GaNbHf₂, film, in (110) orientation,, thickness: approx. 7 Å / HSE / theoretical band-gap energy: 0.0 eV
BiAg₈Ca₂Sb (P-4m2) / PET-MAD-S 1.6 (machine-learned potential) / ΔH_mix relative to CaAg₄Bi (F-43m) and CaAg₄Sb (F-43m): -0.505 meV/atom
Ir8Ag5Rh (Amm2) / PET-OMat-S (machine-learned potential) / bulk modulus B: 184 GPa
MoSn2 (I4/mcm), neutral Mo vacancy, 24-atom cell / GGA-PBEsol / density of states N(E) averaged over approximately EF ± 0.4 eV: 0.597 states/eV per atom
PdLi₂TeO₆ (R3), neutral V_O (site 1 of 2), 40 atoms per supercell, pure elements as reference / r²SCAN / defect formation energy: 2.5 eV
ZrTiSn, (001) film, about 8 Å thick (on the ordered crystal's own axes), with Si for the outermost Sn / DFT-LDA / workfunction: 3.8 eV
Nb₅Ba₂O₉ (P4/mmm), Hf_Ba, on 1 of 4 sublattice sites / r²SCAN / density of states N(E) averaged over approximately EF ± 0.4 eV: 0.252 states/eV per atom
PtCo₁₄Ir (P4/mmm), neutral V_Co (site 2 of 5), 32-site supercell / GGA-PBEsol / mean outward displacement of first-shell atoms from the defect site: -0.025 Å / maximum host-atom displacement: 0.039 Å